DFT results

compound & symmetry & theory & remark & E_form [eV atom⁻¹] \\
\hline
Al₅Cr & P6₃22, No. 182 & HSE06 & doubtful: it includes the strain energy of another functional's geometry & 0.1 \\
copper scandium oxide (CuScO₂) & Pna2₁, No. 33 & MACE-MPA-0 (machine-learned potential) & - & -2.3 \\